First-principles data

Q: What does PET-OMAD-S (machine-learned potential) give for ordered Ga0.5Al0.5As0.5Sb0.5 [Pmm2]?
A: The G_H is 32.37 GPa and the E_VRH is 81.38 GPa.

Task: estimate the PET-OMat-S+D3(BJ) (machine-learned potential) result for ordered Sn0.5625Si0.4375 [Cm].
Answer: G_H 31.32 GPa, E_VRH 78.34 GPa, Hill-averaged Poisson ratio 0.251 and theoretical Vickers hardness (H_v, empirical model) 4.729 GPa

Q: What does PET-OMAD-S (machine-learned potential) give for Zr2TiN3 [P2/m]?
A: The G_H is 135.7 GPa, the E_VRH is 343.6 GPa and the Hill-averaged Poisson ratio is 0.267.

Task: estimate the PET-OMAD-S+D3(BJ) (machine-learned potential) result for Zn4SO3 [P-43m].
Answer: G_H 29.88 GPa, E_VRH 83.12 GPa, E_mix (ref. ZnO and ZnS, both F-43m) 66.77 meV per atom, Hill-averaged Poisson ratio 0.391, aggregate compressional wave velocity V_P 5.552 km s⁻¹ and shear sound speed (polycrystalline) 2.350 km s⁻¹

Task: estimate the Stillinger-Weber (force field) result for Hg2ZnTeS2 [Imm2].
Answer: G_H 24.15 GPa, E_VRH 64.57 GPa, largest normal-mode wavenumber at the simulation cell's Brillouin-zone center 414.1 1/cm, E_mix (ref. Hg2ZnTe3 and Hg2ZnS3, both Imm2) 19.93 meV per atom, Hill-averaged Poisson ratio 0.337 and aggregate compressional wave velocity V_P 3.743 km s⁻¹

Task: estimate the SevenNet-0 (machine-learned potential) result for CuZnSe2 [R3m].
Answer: G_H 12.49 GPa, E_VRH 35.06 GPa, elastic stiffness c11 83.13 GPa, elastic stiffness c12 52.87 GPa, elastic stiffness c13 46.25 GPa and elastic stiffness c33 85.71 GPa

Task: estimate the PET-OMAD-S (machine-learned potential) result for LiGeSiN3 [Cm].
Answer: G_H 99.34 GPa, E_VRH 240.3 GPa, largest normal-mode wavenumber at the simulation cell's Brillouin-zone center 1031 1/cm, Hill-averaged Poisson ratio 0.210, aggregate compressional wave velocity V_P 8.240 km s⁻¹ and shear sound speed (polycrystalline) 4.995 km s⁻¹

Q: What does PET-OMAD-S (machine-learned potential) give for Hf3ZrCN3 [R3m]?
A: The G_H is 156.2 GPa, the E_VRH is 387.8 GPa, the elastic stiffness c11 is 447.4 GPa, the elastic stiffness c12 is 134.4 GPa, the elastic stiffness c13 is 169.1 GPa and the elastic stiffness c33 is 406.6 GPa.